Computed values

ordered Hf<sub>0.5</sub>Zr<sub>0.5</sub>O<sub>2</sub> (space group Pc, monoclinic), titanium-yttrium pair (Ti<sub>Hf</sub>–Y<sub>Hf</sub>), polar orthorhombic phase, Hf and Zr in alternate (001) planes, charge -1, atom: Y with 7 O at 2.15 to 2.36 Å, part of the defect by r2SCAN → Bader charge of Y (ground state) 2.24 e
alpha-aluminum oxide (space group R-3c, rhombohedral), germanium-yttrium pair (Ge<sub>Al</sub>–Y<sub>Al</sub>), charge -1, atom: Y with 9 O at 2.05 to 3.07 Å, part of the defect by r2SCAN → Bader charge of Y (ground state) 2.17 e
ruthenium aluminide (space group Pm-3m, cubic), yttrium dopant on an aluminum site (Y<sub>Al</sub>) by r2SCAN → Bader charge of Y 1.44 e, magnetic moment of Y 0 μB, relaxation volume 12.5 Å³, shortest Y-Ru distance 2.70 Å, shortest Y-Al distance 3.01 Å
bixbyite yttria, germanium-vacancy pair (Ge<sub>Y</sub>–V<sub>O</sub>), defect charge -3, Y site with CN = 6, host d(Y–O) = 2.25–2.33 Å by r2SCAN → Bader charge of Y (one atom 4.2 Å from the defect's centre) 2.19 e, Bader charge of Y (one atom 4.5 Å from the defect's centre) 2.19 e, Bader charge of Y (one atom 4.6 Å from the defect's centre) 2.20 e
gold (space group Fm-3m, cubic), Y substituting for Au at the (111) coherent twin boundary by r²SCAN (VASP) → Bader charge of Y (on the site nearest the fault plane) 1.8 e, shortest Y-Au distance (on the site nearest the fault plane) 2.955 Å, displacement of Y off its site (on the site nearest the fault plane) 0.00 Å, Bader charge of Y (far from the fault) 1.8 e, shortest Y-Au distance (far from the fault) 2.948 Å, displacement of Y off its site (far from the fault) 0.00 Å
tantalum disilicide (space group P6<sub>2</sub>22, hexagonal), vacancy-mediated migration of yttrium, substitutional on the Ta site, paired with V_Ta by r2SCAN → Bader charge of Y (at the transition state) 1.33 e, magnetic moment of Y (at the transition state) 0 μB, relaxation volume (at the transition state) 16.4 Å³, shortest Y-Si distance (at the transition state) 2.68 Å, shortest Y-Ta distance (at the transition state) 3.26 Å